Calculated properties

- FeCo2Ni (I-4m2): r2SCAN mean net atomic charge of Fe from Bader analysis 0.35 e, mean net atomic charge of Co from Bader analysis -0.03 e, mean net atomic charge of Ni from Bader analysis -0.30 e
- C5H8AgBrN2 (C2/c): r2SCAN+rVV10 mean net atomic charge of Ag from Bader analysis 0.48 e, mean net atomic charge of C from Bader analysis 0.44 e, mean net atomic charge of N from Bader analysis -1.31 e, mean net atomic charge of H from Bader analysis 0.06 e, mean net atomic charge of Br from Bader analysis -0.55 e
- NaPbB5O9 (P2_1/c): r2SCAN mean net atomic charge of Na from Bader analysis 0.90 e, mean net atomic charge of Pb from Bader analysis 1.50 e, mean net atomic charge of B from Bader analysis 2.43 e, mean net atomic charge of O from Bader analysis -1.62 e
- Fr2PbO3 (Cmcm): r2SCAN mean net atomic charge of Fr from Bader analysis 0.85 e, mean net atomic charge of Pb from Bader analysis 1.91 e, mean net atomic charge of O from Bader analysis -1.20 e
- NiRh4In5 (P4/mmm): r2SCAN mean net atomic charge of Ni from Bader analysis -0.35 e, mean net atomic charge of Rh from Bader analysis -0.69 e, mean net atomic charge of In from Bader analysis 0.62 e
- Ba3SiI2 (Fddd): r2SCAN+rVV10 mean net atomic charge of Ba from Bader analysis 1.29 e, mean net atomic charge of Si from Bader analysis -2.16 e, mean net atomic charge of I from Bader analysis -0.85 e
- Ba3Nb6Si4O26 (P-62m): r2SCAN mean net atomic charge of Ba from Bader analysis 1.67 e, mean net atomic charge of Nb from Bader analysis 2.95 e, mean net atomic charge of Si from Bader analysis 3.34 e, mean net atomic charge of O from Bader analysis -1.39 e
- WFeP (Pnma): r2SCAN mean net atomic charge of W from Bader analysis 0.91 e, mean net atomic charge of Fe from Bader analysis 0.07 e, mean net atomic charge of P from Bader analysis -0.99 e
- HfTiInC (P-3m1): r2SCAN mean net atomic charge of Hf from Bader analysis 1.58 e, mean net atomic charge of Ti from Bader analysis 1.49 e, mean net atomic charge of In from Bader analysis -0.86 e, mean net atomic charge of C from Bader analysis -2.21 e
- Hf2VNi2Pd2As4 (Pm): r2SCAN mean net atomic charge of Hf from Bader analysis 1.74 e, mean net atomic charge of V from Bader analysis 1.14 e, mean net atomic charge of Ni from Bader analysis -0.21 e, mean net atomic charge of Pd from Bader analysis -0.49 e, mean net atomic charge of As from Bader analysis -0.81 e
- KThF5 (C2/c): r2SCAN mean net atomic charge of K from Bader analysis 0.91 e, mean net atomic charge of Th from Bader analysis 3.03 e, mean net atomic charge of F from Bader analysis -0.79 e
- TaNiRuPd (Pmmm): r2SCAN mean net atomic charge of Ta from Bader analysis 1.45 e, mean net atomic charge of Ni from Bader analysis -0.19 e, mean net atomic charge of Ru from Bader analysis -0.57 e, mean net atomic charge of Pd from Bader analysis -0.68 e
- Ti2Ir2In (P4/mbm): r2SCAN mean net atomic charge of Ti from Bader analysis 1.52 e, mean net atomic charge of Ir from Bader analysis -1.61 e, mean net atomic charge of In from Bader analysis 0.18 e
- La3CrAl3Ge2 (P-62m): r2SCAN mean net atomic charge of La from Bader analysis 1.30 e, mean net atomic charge of Cr from Bader analysis -0.46 e, mean net atomic charge of Al from Bader analysis 0.02 e, mean net atomic charge of Ge from Bader analysis -1.76 e
- GdNiIn (P-62m): r2SCAN mean net atomic charge of Gd from Bader analysis 1.41 e, mean net atomic charge of Ni from Bader analysis -1.05 e, mean net atomic charge of In from Bader analysis -0.36 e
- Zr2RuAg (P4/mmm): r2SCAN mean net atomic charge of Zr from Bader analysis 1.43 e, mean net atomic charge of Ru from Bader analysis -1.71 e, mean net atomic charge of Ag from Bader analysis -1.14 e
- Ni5InSe (P4/mmm): r2SCAN mean net atomic charge of Ni from Bader analysis -0.01 e, mean net atomic charge of In from Bader analysis 0.54 e, mean net atomic charge of Se from Bader analysis -0.50 e
- YSc2Fe (P2_1/m): r2SCAN mean net atomic charge of Y from Bader analysis 1.16 e, mean net atomic charge of Sc from Bader analysis 0.89 e, mean net atomic charge of Fe from Bader analysis -2.95 e
- Ta3AuN (Cmcm): r2SCAN mean net atomic charge of Ta from Bader analysis 1.15 e, mean net atomic charge of Au from Bader analysis -1.55 e, mean net atomic charge of N from Bader analysis -1.89 e
- rhombohedral antimony: r2SCAN+rVV10 mean net atomic charge of Sb from Bader analysis 0.00 e
- Y2In3 (Fdd2): r2SCAN mean net atomic charge of Y from Bader analysis 1.50 e, mean net atomic charge of In from Bader analysis -1.00 e
- Sr2MgZn4Ge3 (P-4m2): r2SCAN mean net atomic charge of Sr from Bader analysis 1.36 e, mean net atomic charge of Mg from Bader analysis 1.43 e, mean net atomic charge of Zn from Bader analysis -0.29 e, mean net atomic charge of Ge from Bader analysis -1.00 e
- Y3Ir2Zn9 (Immm): r2SCAN mean net atomic charge of Y from Bader analysis 1.68 e, mean net atomic charge of Ir from Bader analysis -1.36 e, mean net atomic charge of Zn from Bader analysis -0.26 e
- YCu2Br6 (C2/c): r2SCAN+U+rVV10 mean net atomic charge of Y from Bader analysis 2.09 e, mean net atomic charge of Cu from Bader analysis 0.64 e, mean net atomic charge of Br from Bader analysis -0.56 e
- Y3MnAl3Si2 (P-62m): r2SCAN mean net atomic charge of Y from Bader analysis 1.54 e, mean net atomic charge of Mn from Bader analysis -1.27 e, mean net atomic charge of Al from Bader analysis 0.44 e, mean net atomic charge of Si from Bader analysis -2.33 e
- Rh2PdGe2 (P4/mbm): r2SCAN mean net atomic charge of Rh from Bader analysis -0.38 e, mean net atomic charge of Pd from Bader analysis -0.14 e, mean net atomic charge of Ge from Bader analysis 0.45 e
- Pd4PtBi2 (C2/m): r2SCAN mean net atomic charge of Pd from Bader analysis -0.19 e, mean net atomic charge of Pt from Bader analysis -0.56 e, mean net atomic charge of Bi from Bader analysis 0.66 e
- LiAcOBr2 (P4/nmm): r2SCAN mean net atomic charge of Li from Bader analysis 0.92 e, mean net atomic charge of Ac from Bader analysis 2.23 e, mean net atomic charge of O from Bader analysis -1.44 e, mean net atomic charge of Br from Bader analysis -0.85 e
- C12H9F3N2Si (P-1): r2SCAN+rVV10 mean net atomic charge of N from Bader analysis -0.59 e, mean net atomic charge of H from Bader analysis 0.08 e, mean net atomic charge of Si from Bader analysis 3.25 e, mean net atomic charge of C from Bader analysis -0.01 e, mean net atomic charge of F from Bader analysis -0.87 e
- K2SiO2(NH2)2 (P2_1/c): r2SCAN mean net atomic charge of K from Bader analysis 0.85 e, mean net atomic charge of Si from Bader analysis 3.24 e, mean net atomic charge of O from Bader analysis -1.63 e, mean net atomic charge of N from Bader analysis -1.61 e, mean net atomic charge of H from Bader analysis 0.38 e
- Mn5W(PO4)6 (P1): r2SCAN+U mean net atomic charge of Mn from Bader analysis 1.78 e, mean net atomic charge of W from Bader analysis 3.30 e, mean net atomic charge of P from Bader analysis 3.89 e, mean net atomic charge of O from Bader analysis -1.48 e
- Sc2MgRh2 (Immm): r2SCAN mean net atomic charge of Sc from Bader analysis 1.53 e, mean net atomic charge of Mg from Bader analysis 1.46 e, mean net atomic charge of Rh from Bader analysis -2.26 e